Computed values

compound, case, method, remark, G(TS1) − ΣG(isolated reactants) at 25 °C (Si–F bond formation and 2 H transfers) [kJ/mol]
cleavage of the Si–H bond in the SiGe cluster model SiH(GeH3)(OH)–H by HF in aqueous solution, "3 additional explicit water molecules, 1 M etchant, associative mechanism", LC-ωPBE-D3(BJ)/SMD//B3LYP-D4, "this method missed its lab check; in ωB97M-V/SMD it lies below a neighboring minimum, so is no barrier from that side", 53.7